First-principles data

At the PET-MAD-S 1.6 (machine-learned potential) level, KSeO4 [P-1] (+1.5% uniaxial strain along [100]) shows a volume of 17 Å³ per atom. At the optPBE-vdW level, Zn3Au5 [P4/mmm, #123] (P = 20 GPa) shows a density of states within about 0.2 eV of the Fermi level of 0.230 states/eV per atom. According to PBEsol+D3(BJ), Sb2S7 [P-1] (-1% biaxial strain in the (001) plane) has a calculated band gap of 1.0 eV. At the PBEsol level, Fe4Ti3Mg [R-3m, #166] (remark: without LO-TO splitting) shows a highest zone-center phonon frequency of 364 cm⁻¹. According to TM, CdGeO3 (cadmium metagermanate) [R-3c, #167] (same cell size and shape as ZnGeO3) has a mean electron effective mass of 0.23 electron masses. According to PBEsol+DMFT, Rh6Hf7 [R-3m, #166] has a calculated band gap of 0.0 eV. According to r2SCAN+rVV10, AgNiTi4 [P4/mmm, #123] ((110) in-plane biaxial strain of -1%) has a density of states within about 0.2 eV of the Fermi level of 0.630 states/eV per atom, an energy relative to the unstrained cell of 1.484 meV/atom and a mean in-plane stress, positive in tension of -1.710 GPa. At the r²SCAN level, WHg3N4 [I-42m, #121] (ε_[001] = -2%, uniaxial) (remark: doubtful: the gap is so narrow that the bands may be crossed or inverted) shows a calculated smallest direct gap of 0.707 eV. When unstrained HfO2 (tetragonal, P42/nmc) is measured, the density is 10.01 g/cm³ (high-temperature phase). At the HSE06 level, HfO2 (hafnium oxide) [P42/nmc, #137] (ε_[110] = +0.8%, uniaxial) shows a lattice constant a of 3.567 Å, a lattice constant c of 5.146 Å, a density of 10.68 g/cm³, a mean distance to the nearest neighbour of 2.056 Å, a shortest distance from O to its first shell of neighbours of 2.056 Å and a longest distance from O to its first shell of neighbours of 2.589 Å. At the M05-2X level, Al4Se4TeS [Pmm2, #25] ((100) in-plane biaxial strain of +1.5%) shows a calculated band gap of 5.6 eV. At the r²SCAN level, Mg2Hg3Zn2Te7 [R3m] (-2.25% biaxial strain in the (10-10) plane) shows a lattice constant a of 4.579 Å, a lattice constant c of 76.26 Å, a density of 6.164 g/cm³, a mean distance to the nearest neighbour of 2.724 Å, a shortest distance from Zn to its first shell of neighbours of 2.636 Å and a longest distance from Zn to its first shell of neighbours of 2.747 Å. According to MACE-MPA-0 (machine-learned potential), rhombohedral BiAlO3 [R3c] has a bulk modulus of 118 GPa. At the r²SCAN level, Pb4SnS2Te3 [I4mm, #107] (+1.6% (001) biaxial strain, out-of-plane dimension fixed) shows a calculated band gap of 0.4 eV. At the r²SCAN level, MnAu2Sn [Fm-3m] shows a density of states within about 0.2 eV of the Fermi level of 0.261 states/eV per atom, a mean Fermi velocity of 9.921 10⁵ m/s, a spin polarisation near the Fermi level of -34.26 %, an elastic constant C11 of 94.75 GPa, an elastic constant C12 of 103.9 GPa and an elastic constant C44 of 24.09 GPa. According to HSE06, PtRhV2 [P4/mmm, #123] has a formation energy of -0.6 eV per atom. At the SevenNet-0 (machine-learned potential) level, Sc4N [Cmce, #64] (remark: doubtful: it relaxed to a cell whose proportions differ from the given one's by over 8%; without LO-TO splitting) shows a highest zone-center phonon frequency of 509 cm⁻¹.